Sr2AgAuPSb [Cm] by MS-B86bl (remark: doubtful: it includes the strain energy of another functional's geometry) → mixing energy relative to Sr2Ag2PSb and Sr2Au2PSb in the P-6m2 structure 3.097 meV atom⁻¹